Calculated properties

Sr2GaWO6 in P21/c
functional: r²SCAN+U
calculated density: 7.16 g/cm3

orthorhombic BiSr₂Te in Cmcm
functional: r²SCAN+rVV10
calculated density: 5.78 g/cm3

tetragonal Au₂Si₂U in I4/mmm
functional: r2SCAN meta-GGA
calculated density: 12.2 g/cm3

Na5V3F14 in Cccm
functional: r²SCAN+U
calculated density: 3.23 g/cm3

hexagonal AlCe₃S₇V in P6₃
functional: r2SCAN meta-GGA
calculated density: 4.47 g/cm3

monoclinic C₆H₅BrN₂ in P2₁/c
functional: r²SCAN+rVV10
calculated density: 1.87 g/cm3

perovskite CoO₃Yb
functional: r²SCAN+U
calculated density: 9.21 g/cm3

cubic MgPdPtZn in F4̄3m
functional: r2SCAN meta-GGA
remark: elastically unstable
calculated density: 11.1 g/cm3

tetragonal Cu₂Sn₂Th in P4/nmm
functional: r2SCAN meta-GGA
calculated density: 9.54 g/cm3

hexagonal AuGeU in P6₃/mmc
functional: r2SCAN meta-GGA
calculated density: 12.7 g/cm3

tetragonal GaSn₄Sr₂Zn₃ in P4̄m2
functional: r2SCAN meta-GGA
remark: elastically unstable
calculated density: 6.13 g/cm3

monoclinic C₆H₁₄Cl₂Na₂O₉S₂ in C2/c
functional: r²SCAN+rVV10
calculated density: 1.85 g/cm3